## hexagonal BiAu3Ca2 [#191], Mg incorporated on the Ca sublattice (next to 8 Au, 4 Bi and 2 Ca), dopant: Mg, 25%
r2SCAN results
remark: doubtful: a reported test of magnetic order or of stability may not show what is said of it
mean distance from the doped site to its 14 nearest neighbours: 3.324 Å

## A15 triniobium aluminide [#223], Lu incorporated on the Nb sublattice, dopant: Lu, 16.7%
r2SCAN results
mean distance from the doped site to its 14 nearest neighbours: 3.095 Å
change in volume per atom: 5.936 %

## cubic PdTi6Sb [#200], Mg incorporated on the Ti sublattice, dopant: Mg, 16.7%
r2SCAN results
mean distance from the doped site to its 14 nearest neighbours: 3.008 Å
change in volume per atom: 2.893 %